Computed values

Task: estimate the r2SCAN on HSE06 geometries result for Li at an interstitial site next to Ti replacing Hf in m-HfO2 (charge -1, spin 1, about C1 symmetry, nucleus: Hf with 7 O at 2.06 to 2.25 Å, 3.53 Å from the atom with the most spin) (remark: hardly checked against measurements for such a metal; the isotropic part lacks core polarization).
Answer: ¹⁷⁷Hf isotropic hyperfine parameter a_iso 3.89 MHz and ¹⁷⁷Hf anisotropic hyperfine parameter b (A∥ = a + 2b) -0.09 MHz

Task: estimate the r²SCAN result for O replacing P next to O replacing P in Ga1 P1 (charge +2, C2v symmetry, local vibrational mode: the 5th highest of 6 found about its light atoms, shared by the defect's O and O, in a phonon gap).
Answer: displacement angle θ relative to ⟨111⟩ (one O of the two in the defect) 7 deg

Q: What does rev-vdW-DF2//r2SCAN+rVV10 give for the reaction Sn* + 4 F* + 4 SiI4(g) → Sn vacancy + SnI4(g) + 4 SiFI3(g) at a top Sn atom (originally bonded to 6 F) on SnF4(001) surface (1.65 nm² supercell) (remark: r2SCAN+rVV10 missed its lab check on which materials etch)?
A: The overall energy of reaction per atom etched is -1.28 eV.

Q: What does r²SCAN give for an O atom (bonded to 2 In and 1 Ga at 1.86 to 2.11 Å) in amorphous mixed oxide of indium, gallium and zinc in the atomic proportions 1:1:2 (defect-free quenched configuration #7) (remark: such values missed their lab check; a learned potential made the glass)?
A: The C_Q(¹⁷O) is 4.52 MHz and the electric-field-gradient (EFG) asymmetry η is 0.26.